Calculated properties

| compound | symmetry | system | method | remark | result | experiment |
|---|---|---|---|---|---|---|
| tetragonal SnCd3S4 | P4/mmm | P_S defect (next to 5 Cd and 1 Sn), 1 in every 16 substituted | PET-OMAD-S (machine-learned potential) | - | substitution energy 1.2 eV | - |
| tetragonal ZrMg14Ca | P4/mmm | Zr_Mg^{0} defect (site 1 of 5), 32-site supercell | r2SCAN | - | density of states within about 0.4 eV of the Fermi level 0.582 states/eV per atom | - |
| monoclinic ZnCaP(001) surface | C2/m | 12.5 Å thin film | r2SCAN | - | surface energy 0.6 J/m² | - |
| SiS2 | P42/nmc | - | r²SCAN+D3(BJ) | - | lattice constant a 3.355 Å; lattice constant c 11.03 Å; density 2.465 g/cm³; mean distance to the nearest neighbour 2.145 Å; mean distance from Si to its 4 nearest neighbours 2.145 Å | SiS2 (orthorhombic, Ibam): density = 2.02 g/cm³ |
| rhombohedral Sb2Te3 | R-3m | Pd substituting for Sb, 1 in 14 | PET-OMAD-S+D3(BJ) (machine-learned potential) | - | substitution energy -0.1 eV | - |
| monoclinic Cd3Zn2MgS2Se4 | Cm | - | HSE06 | - | mean distance from Zn to its 4 nearest neighbours 2.449 Å; mean distance from Cd to its 4 nearest neighbours 2.623 Å | - |
| triclinic Be4Sn4P4Bi3Sb | P1 | - | SCAN+rVV10 | doubtful: it includes the strain energy of another functional's geometry | energy of mixing from BeSnPBi and BeSnPSb in the Cc structure 1.092 meV/atom | - |
| monoclinic In5Rh2(100) surface | C2/m | 13.2 Å thin film | r2SCAN | - | mean distance to the nearest neighbour 2.716 Å; distance between the film's outermost nuclei 11.50 Å; shortest distance between two atoms 2.591 Å | - |
| BaCrSeO6 | C2 | neutral O interstitial, 27-atom cell | MS0 | - | net spin moment of the cell 6.001 μB; largest spin moment on one atom 1.996 μB | - |
| monoclinic Si2Se | P21/m | - | r²SCANh | - | calculated band gap 0.6 eV | - |
| orthorhombic Bi2Co2TaSc | Pmn21 | - | r²SCAN+rVV10 | doubtful | hole mass (harmonic mean over directions) 0.633 m_e | - |
| tetragonal Al4NiLa2Ge2(100) surface | I4/mmm | 4.2 Å thin film | HISS+SOC | - | work function 3.8 eV | - |
| monoclinic SiGe3C4 | Cm | - | GFN1-xTB (tight binding) | - | calculated widest gap near the Fermi level 3.074 eV; calculated gap between filled and empty levels 3.074 eV | - |
| cubic NiIrScY | F-43m | Ir_Y^{0} defect, 32-site supercell | r²SCAN+rVV10 | - | density of states within about 0.4 eV of the Fermi level 0.611 states/eV per atom | - |
| orthorhombic Pt2Nb(110) surface | Immm | 9.1 Å thin film | r²SCAN+SOC | doubtful: it includes the strain energy of another functional's geometry | surface energy 2.0 J/m² | - |
| orthorhombic CrGdO3 | - | - | HSE06 | not the ground state | largest spin moment on one atom 6.933 μB | - |